A surface Ni atom (bonded to H, 6 Al and 4 Ni, and to Al of the adsorbate; 0.1 Å above the adsorbate-free surface's top heavy atom; one of 2 alike) beside intact adsorbed AlH3(NMe3) on bare NiAl(110) (coverage 1.08 per nm²) was studied in PBEsol ΔSCF on r2SCAN+rVV10 geometries (remark: its lab check passed, but had no case like this), where its core-level Ni 2p3/2 binding energy (from the Fermi level, calibrated to one measured line) equals 853.19 eV and its core-level Ni 2p3/2 binding-energy shift (relative to the substrate's own line) equals 0.32 eV. A surface Ni atom (bonded to H and 4 Si, and to Ge of the adsorbate; 0.1 Å above the adsorbate-free surface's top heavy atom) beside reacted GeH4 (split into GeH3 (on Ni and Si) and H (on Si)) on bare NiSi(010), in the setting Pnma, whose b is the shortest axis (coverage 0.89 per nm²) was studied in RPBE ΔSCF on r2SCAN+rVV10 geometries (remark: its lab check passed, but had no case like this; the thin slab distorts; the surface is metastable, as it has a lower form; its calibration, in a metal, may not carry over; other products may be lower), where its core-level Ni 2p3/2 binding energy (from the Fermi level, calibrated to one measured line) equals 853.16 eV.